With PET-OMat-S (machine-learned potential), we obtain for TiTaHf2O8 (space group C222, orthorhombic) (remark: without LO-TO splitting) a maximum zone-center phonon frequency (no LO-TO splitting) of 807 1/cm.
With TASK, we obtain for HfTa2S2Se4 (space group P3m1) (+1.5% biaxial strain in the (0001) plane) a density of states N(E) averaged over approximately E_F ± 0.2 eV of 0.539 states/eV per atom.
With LDA, we obtain for Ni5Ti (space group Cmmm, orthorhombic) (+0.75% biaxial strain in the (001) plane) a density of states N(E) averaged over approximately E_F ± 0.2 eV of 1.043 states/eV per atom.
Calculations on BiSrBaSbO6 (space group F-43m, cubic) with HSE06 yield a lattice parameter along the a axis of 8.517 Å, a theoretical density of 7.005 g cm⁻³ and an average distance from each atom to its closest neighbor of 2.218 Å.
Calculations on Mo2RhNi5 (space group Amm2) with PET-OMat-S (machine-learned potential) yield a bulk modulus B_0 of 228 GPa.
With HSE06, we obtain for Y2GaAl4Si (space group Amm2) (+1.5% biaxial strain in the (001) plane) a density of states N(E) averaged over approximately E_F ± 0.2 eV of 0.198 states/eV per atom and an average in-plane stress (tensile positive) of 1.016 GPa.
Calculations on Pt3RuV2Si4 (space group P-4m2, tetragonal) (at 15 GPa) with PBEsol yield a density of states N(E) averaged over approximately E_F ± 0.2 eV of 0.581 states/eV per atom, a spin polarization ratio near the Fermi energy of 58.73 % and a highest spin moment of any atom of 0.705 μ_B.
Calculations on ScRuBi2O6 (space group P4/mmm, tetragonal) with PBEsol yield an enthalpy of formation of -1.54 eV atom⁻¹.